[r2SCAN+rVV10] Y(0001) on YOF(0001) (rhombohedral oxyfluoride structure): interfacial distance = 2.26 Å
[r2SCAN+rVV10] Fe(110)/AlF3(11−20) (rhombohedral trifluoride type): interfacial distance = 2.11 Å
[r2SCAN+rVV10] Pt(001) on HfSiO4(101) (zircon structure): interfacial distance = 2.17 Å
[r2SCAN+rVV10] Hf(0001)/HfO2(110) (polar orthorhombic hafnia structure): interfacial distance = 1.17 Å